DFT results

Calculations on the (10-10) Bi1 Mg5 surface [R32] (4.8 Å film) with HSE06 yield an electron work function of 3.56 eV.